1. the reaction chd* → cyclo[CH2CHCHCHCHCH]* + H* on Mo(110) precovered with 8.0 Cl per nm², 1.12 nm² cell, chd: 1,3-cyclohexadiene: optB88-vdW//rev-vdW-DF2 (remark: the same calculation in rev-vdW-DF2 missed its lab check on clean surfaces' barriers; the barrier may be too low, as DFT didn't follow the whole path) activation energy from the adsorbed reactant 1.27 eV, TS energy vs. gas-phase reactant 0.74 eV
2. reaction Al(C2H5)2(hfac)* → Al(C2H5)(hfac)* + C2H5* on Al/Cu-terminated θ-CuAl2(101), hfac: hexafluoroacetylacetonate: optB88-vdW//rev-vdW-DF2 (remark: the same calculation in rev-vdW-DF2 missed its lab check; an earlier saddle may be higher; further bonds break past the saddle) activation energy from the adsorbed reactant 0.42 eV, TS energy vs. gas-phase reactant -1.64 eV